Computed values

Compound, System, Method, Remark, Result
gaseous Ir(hfac)(CO)⁻, "doublet, anion of: carbonyl(hexafluoroacetylacetonato)iridium", ωB97X-D3(BJ), -, net Hirshfeld charge on the Ir atom -0.14 e; Hirshfeld charge on the hexafluoroacetylacetonato ligand -0.57 e; total Hirshfeld charge of the carbon monoxide ligand -0.29 e; Hirshfeld atomic spin population of iridium 0.96; Hirshfeld spin population on the hexafluoroacetylacetonato ligand 0.05; unpaired spin population on the carbon monoxide ligand from Hirshfeld analysis -0.02
gaseous Ir(NMe2), name: (dimethylamido)iridium, ωB97X-D3(BJ), -, net Hirshfeld charge on the Ir atom 0.00 e; q_Hirshfeld(NMe2) 0.00 e; Hirshfeld atomic spin population of iridium 1.65; Hirshfeld spin on the dimethylamide ligand 0.35
gaseous IrO(OH)2⁻, "singlet, anion of: dihydroxooxoiridium", ωB97X-D3(BJ), a ground state's spin is unsure, net Hirshfeld charge on the Ir atom 0.03 e; Hirshfeld (stockholder) charge of the terminal O directly attached to the central Ir -0.41 e; Hirshfeld q(OH) per ligand -0.31 e
gaseous IrHCl3⁻, "singlet, anion of: trichlorohydridoiridium", ωB97X-D3(BJ), -, net Hirshfeld charge on the Ir atom 0.11 e; net Hirshfeld charge on the H atom -0.02 e; lowest Cl Hirshfeld atomic charge -0.40 e; maximum Hirshfeld partial charge among the Cl atoms -0.28 e